crystal	symmetry	system	functional	surface energy [J m-2]
La₃Al₂O₇ (102)	I4/mmm	-	DFT (r2SCAN)	1.3
MnP-type PdSi (013)	-	-	DFT (r2SCAN)	1.3
HfGeTe3	Pnma	(102) surface	r²SCAN+rVV10	0.2
HfZr₂N (201)	C222₁	-	DFT (r2SCAN)	2.0